Calculated properties

Crystal	Symmetry	Case	Functional	Result
Rb4SnO4	P-1	+2% uniaxial strain along [100]	PBE	energy relative to the unstrained cell 0.471 meV/atom; uniaxial stress, positive in tension 0.253 GPa
V2NbN3	P-6	-	r²SCAN	density 6.497 g/cm³; mean distance to the nearest neighbour 1.958 Å; lattice constant a 5.008 Å; lattice constant c 2.786 Å; mean distance from the V site to its first shell of neighbours 2.006 Å